First-principles data

## Sc₄InC₂S (P-6m2, no. 187)
r²SCAN results
compression modulus: 105 GPa

## SrMgSn (P4/nmm)
r²SCAN results
compression modulus: 39 GPa